crystalline W3V/zirconia by r2SCAN (remark: a learned potential made the glass; this method failed its lab check) → Φm,eff 4.091 eV
P42/mnm MnF2(100) on R-3c Al2O3(01-12) by r2SCAN+rVV10 with HSE06 band edges → valence-band offset (MnF2 minus Al2O3) 1.82 eV, conduction-band offset (MnF2 minus Al2O3) -1.56 eV
monolayer gallium selenide/zirconium carbide (100) interface by r2SCAN+rVV10 with HSE06 band edges (remark: this method failed a lab check: a barrier's change between two contacts, against spectra) → Schottky barrier Φn 0.49 eV, Schottky barrier Φp 2.498 eV
Se substituting for Si at the WSi2(110)/Si(001) interface, 2D concentration of 1.12×10¹⁴ atoms per cm² by r2SCAN (remark: the reference site may not be converged; an idealized interface; this method failed its lab check) → segregation energy from bulk Si -1.98 eV, segregation energy from bulk WSi2 -2.91 eV, partitioning energy (bulk WSi2 minus bulk Si) 0.92 eV
crystalline W3NbC4/alumina by r2SCAN (remark: a learned potential made the glass; this method failed its lab check) → Φm,eff 4.131 eV
film of scandium diboride on germanium (111) by r2SCAN with HSE06 band edges (remark: this method failed its lab check) → Schottky barrier Φn 0.34 eV, Schottky barrier Φp 0.31 eV
orthorhombic strontium zirconate (010)/cubic iron (100) interface by r2SCAN+rVV10 (remark: this method missed its lab check) → zero-frequency relative permittivity of the film's bulk crystal in the out-of-plane direction 36.0, bulk electronic dielectric constant of the film material normal to the interface 4.25
crystalline Ta3W on amorphous Al2O3 with 7 O/nm² between them by r2SCAN (remark: a learned potential made the glass; this method failed its lab check) → Φm,eff 4.349 eV
Ge in place of Ga at the interface of TiN(111) on GaN(10-10), 3.03×10¹⁴ per cm² by HSE06 (remark: a nearly equal site gives another shift; a lone dopant may differ; an idealized interface; the same calculation in r2SCAN failed its lab check on Si and Ge) → change in n-type Schottky barrier height (doped − undoped) -0.30 eV
monolayer WSSe (Se side down)/silver (100) interface by r2SCAN+rVV10 with HSE06 band edges (remark: this method failed a lab check: a barrier's change between two contacts, against spectra) → Schottky barrier Φn 0.757 eV, Schottky barrier Φp 1.173 eV
Si0.9Al0.1O1.67N0.19/4H-SiC gate stack by dielectric-dependent PBE0 (remark: a learned potential made the glass) → computed Eg of the dielectric 8.091 eV
P4mm PbTiO3(100) on P-6m2 InSe(0001) by r2SCAN+rVV10 with HSE06 band edges → valence-band offset (PbTiO3 minus InSe) -0.28 eV, conduction-band offset (PbTiO3 minus InSe) 1.48 eV
tetragonal platinum manganese (110)/orthorhombic InSbS3 (001) by r2SCAN+rVV10 with HSE06 band edges (remark: this method failed a lab check: a barrier's change between two metals on one substrate) → Schottky barrier Φn 0.34 eV, Schottky barrier Φp 1.81 eV
crystalline WZrN2/hafnium oxide, with 7 O/nm² at the interface by r2SCAN (remark: a learned potential made the glass) → separated-electrode WF 5.224 eV
rhombohedral molybdenum disulfide (0001)/tetragonal Ga2AsP (112) [zincblende (110)] heterojunction by r2SCAN+rVV10 with HSE06 band edges → valence-band offset (MoS2 minus Ga2AsP) -0.22 eV, conduction-band offset (MoS2 minus Ga2AsP) -0.56 eV
junction between In0.0625Ga0.9375Sb and InAs0.6875Sb0.3125 on InAs0.6875Sb0.3125(001) by HSE06 + SOC (remark: a layer has next to no gap) → conduction-band offset (InAs0.6875Sb0.3125 minus In0.0625Ga0.9375Sb) -0.629 eV, valence-band offset (In0.0625Ga0.9375Sb minus InAs0.6875Sb0.3125) 0.337 eV, computed band gap Eg of In0.0625Ga0.9375Sb 0.296 eV
Ti5Sn3 on AlAs(001) by r2SCAN → interface energy per unit area 0.39 J/m^2
film of AuPb2 on silicon (100) by r2SCAN with HSE06 band edges (remark: this method failed its lab check) → Schottky barrier Φn 0.66 eV, Schottky barrier Φp 0.46 eV
cubic MgCu2 (100)/orthorhombic Zr3AlN (010) interface by r2SCAN+rVV10 → ideal work of separation 3.32 J/m^2, shortest interfacial contact distance 2.48 Å, junction contact potential 0.34 eV
Se in place of As or P at the interface of In0.5Al0.5As on InP(001), 0.72×10¹⁴ per cm² by r2SCAN → segregation energy from bulk InP 0.01 eV, segregation energy from bulk In0.5Al0.5As -0.12 eV
VPd2 on α-Ga2O3(11-20) by r2SCAN with HSE06 band edges (remark: this method failed its lab check) → Schottky barrier Φn 0.81 eV, Schottky barrier Φp 3.82 eV
trigonal tantalum hemicarbide (0001)/cubic ThNiSn (110) interface by r2SCAN+rVV10 (remark: this method failed a lab check: work of separation) → ideal work of separation 3.49 J/m^2
monolayer titanium trisulfide/bismuth (0001) interface by r2SCAN+rVV10 → work per unit area to rigidly separate the interface 0.334 J/m^2, vertical distance between the monolayer and the surface 3.191 Å, contact work function 4.309 eV, vacuum level (VL) shift due to the added sheet 0.692 eV
tetragonal AlInP2 (112) [zincblende (110)]/tetragonal zinc silicon arsenide (110) heterojunction, fit 3 by r2SCAN+rVV10 with dielectric-dependent hybrid r2SCAN band edges (remark: not checked against measurements) → valence-band offset (AlInP2 minus ZnSiAs2) -0.54 eV, conduction-band offset (AlInP2 minus ZnSiAs2) 0.06 eV